{"compound": "SrSn2Pb", "space_group": "P4/mmm", "method": "PBEsol", "remark": "doubtful: it includes the strain energy of another functional's geometry", "energy relative to the composition-weighted average of SrPb3 and SrSn3 in their Pm-3m forms [meV per atom]": 5.905}